We ran r2SCAN+rVV10 with HSE06 band edges on a lanthanum oxychloride/lead iodide heterobilayer (remark: this method failed a lab check: barrier for holes) and found that its VBO (PbI2 − LaOCl) is 1.26 eV.
We ran r2SCAN+rVV10 on P63/mmc Mg(0001) on Pnma BaCu2Se2(101) and found that its shortest interfacial contact distance is 2.60 Å and its interfacial dipole energy is -0.0220 eV.
When tetragonal Zr3Ge(100)/hexagonal copper aluminum oxide (10-10) is calculated with r2SCAN+rVV10, the shortest interfacial contact distance is 2.12 Å and the interfacial dipole energy is -0.306 eV.
We ran r2SCAN+rVV10 with HSE06 band edges on a tetragonal molybdenum disilicide (001) contact on tetragonal calcium peroxide (001) (remark: this method failed a lab check: a barrier's change between two metals on one substrate) and found that its E_c − E_F at the interface is 4.28 eV and its E_F − E_v at the interface is 0.834 eV.
We ran r2SCAN+rVV10 on cubic aluminum arsenide (110)/rock-salt magnesium oxide (100), coincidence cell 2 and found that its W_sep is 0.436 J/m², its shortest interfacial contact distance is 1.87 Å and its interfacial dipole energy is 1.39 eV.
When Pb3Ca2O8 [R-3m] is calculated with r2SCAN, the computed band gap is 1.46 eV.
We ran r2SCAN on Ba4Te2I3 [Immm] and found that its ρ_calc is 4.58 g/cm³, its formation energy with respect to competing phases is 9 meV atom⁻¹, its cohesive energy is 3.82 eV per atom and its DOS at the Fermi level is 0.34 per eV per atom.
When a delafossite PtCoO2(01-12) contact on cubic hafnium oxide (110) is calculated with r2SCAN+rVV10 with HSE06 band edges (remark: this method failed a lab check: a barrier's change between two metals on one substrate), the E_c − E_F at the interface is 2.81 eV and the E_F − E_v at the interface is 2.62 eV.
When orthorhombic Y3Ge4(001)/rhombohedral molybdenum disulfide (0001) is calculated with r2SCAN+rVV10, the shortest interfacial contact distance is 2.81 Å and the interfacial dipole energy is -1.62 eV.
When the tetragonal tin dioxide (110)/P-AuBr(001) interface is calculated with r2SCAN+rVV10 with HSE06 band edges, the VBO (SnO2 − AuBr) is -2.65 eV and the CBO (SnO2 − AuBr) is -2.31 eV.
When orthorhombic Pt3Ge2(101)/loellingite iron diarsenide (010) is calculated with r2SCAN+rVV10, the shortest interfacial contact distance is 2.33 Å and the interfacial dipole energy is -0.0749 eV.
We ran r2SCAN+rVV10 on hexagonal magnesium diboride (0001)/fluorite thorium dioxide (111) and found that its shortest interfacial contact distance is 1.53 Å and its interfacial dipole energy is 2.60 eV.